According to r2SCAN + spin-orbit coupling, RbTlO2 in R-3m, no. 166 (remark: The undoped crystal's own electrons and holes change the coefficient by 10 μV/K or more up to 10¹⁸ per cm³ at 900 K, and the second set's often at heavier doping and lower temperature too. Those values hang on the gap, and on giving electrons and holes the same relaxation time. r2SCAN usually makes a gap too narrow. HSE06 gives these bands a gap of 2.02 eV) has a thermopower S (undoped, a direction, 900 K) of -543 μV/K and an intrinsic c-axis thermopower at 900 K of -590 μV/K.